compound	space group	case	functional	result
Ru<sub>5</sub>YZr<sub>4</sub>	P4/mmm, No. 123	(110) surface plane, 6.9 Å thick	HSE06	electronic density of states near the Fermi level (within about 0.2 eV) 0.686 states/eV per atom
Fe<sub>5</sub>Ir	P4/mmm, No. 123	(110) surface plane, 7.9 Å thick	HSE06	electronic density of states near the Fermi level (within about 0.2 eV) 0.363 states/eV per atom; DOS spin polarization near E<sub>F</sub> -41.68 %; largest atomic spin magnetic moment 3.426 Bohr magnetons
Ni<sub>5</sub>Pt<sub>4</sub>	I4/mmm, No. 139	(100) surface plane, 3.9 Å thick	r2SCAN	electronic density of states near the Fermi level (within about 0.2 eV) 0.888 states/eV per atom; DOS spin polarization near E<sub>F</sub> -53.32 %; largest atomic spin magnetic moment 0.947 Bohr magnetons
CuIn<sub>2</sub>Ni<sub>2</sub>	P3m1, No. 156	-	r2SCAN	electronic density of states near the Fermi level (within about 0.2 eV) 0.563 states/eV per atom